compound, case, theory, remark, result
the reaction Al(CH3)2BrCl* → Al(CH3)BrCl* + CH3* on Al-terminated Al3Ti(110), -, rev-vdW-DF2, this method missed its lab check, activation barrier from the adsorbed reactant 0.89 eV
"bond-breaking step MoOF₄* → MoF₄* + O* on oxygen-precovered molybdenum (110), 8.0 O nm⁻²", A = 1.12 nm², optB88-vdW//rev-vdW-DF2, "the same calculation in rev-vdW-DF2 missed its lab check on clean surfaces' barriers; the layer rearranges into a higher form than its reference, and a lower one may exist", "activation barrier from the adsorbed reactant 0.04 eV; reverse activation barrier from the separately adsorbed products 0.71 eV; energy of the transition state relative to the gas-phase reactant -2.25 eV; energy of the transition state less that on the clean surface, both relative to the gas 1.34 eV"
CH₃CH(CH₃)CH₃* decomposition to CH₃C(CH₃)CH₃* + H* over Mo/N-terminated β-Mo₂N(001), -, rev-vdW-DF2, this method missed its lab check, activation barrier from the adsorbed reactant 0.86 eV; energy of the transition state relative to the gas-phase reactant 0.32 eV
elementary step IrO(CH₂CHCH₂)* + * → IrO* + CH₂CHCH₂* on Ir(111), -, optB88-vdW//rev-vdW-DF2, the same calculation in rev-vdW-DF2 missed its lab check, activation barrier from the adsorbed reactant 0.43 eV
step Al(acac)_ad → Al_ad + acac_ad on the Cu(111) slab, acac: acetylacetonate, rev-vdW-DF2, this method missed its lab check, activation barrier from the adsorbed reactant 2.34 eV
the reaction C2H5* → CH3CH* + H* on Al-terminated θ-CuAl2(001), -, r2SCAN+rVV10//rev-vdW-DF2, the same calculation in rev-vdW-DF2 missed its lab check, activation barrier from the adsorbed reactant 1.41 eV
"PtCl(CO)* -> Pt(CO)* + Cl* on PtSi(011) with Si termination, in the b < a < c setting", -, optB88-vdW//rev-vdW-DF2, the same calculation in rev-vdW-DF2 missed its lab check, activation barrier from the adsorbed reactant 0.05 eV
the reaction Rh(CH2CHCH2)2* → Rh(CH2CHCH2)(CH2CHCH)* + H* on Rh(211), -, optB88-vdW//rev-vdW-DF2, the same calculation in rev-vdW-DF2 missed its lab check, activation barrier from the adsorbed reactant 0.57 eV
Al(CH₃)Cl(a) → Al(CH₃)(a) + Cl(a) on IrAl(110)-Al/Ir, -, rev-vdW-DF2, this method missed its lab check, activation barrier from the adsorbed reactant 0.19 eV
reaction Ta((CH3)3CN)(N(CH3)2)(NH)* → Ta((CH3)3CN)(NH)* + N(CH3)2* on N-terminated ε-TaN(10-11), -, rev-vdW-DF2, "this method missed its lab check; the saddle has no imaginary mode on a rigid slab; the barrier may be too low, as DFT didn't follow the whole path", activation barrier from the adsorbed reactant 1.09 eV
CH₃N* → CH₂N* + H* on the Si-terminated Mo₃Si(110) surface, -, r2SCAN+rVV10//rev-vdW-DF2, the same calculation in rev-vdW-DF2 missed its lab check, activation barrier from the adsorbed reactant 0.89 eV
the reaction CH3C(CH2)NH2* → CH3C(CH2)NH* + H* on Ni/Si-terminated NiSi(111), -, optB88-vdW//rev-vdW-DF2, the same calculation in rev-vdW-DF2 missed its lab check, activation barrier from the adsorbed reactant 1.28 eV; energy of the transition state relative to the gas-phase reactant -0.99 eV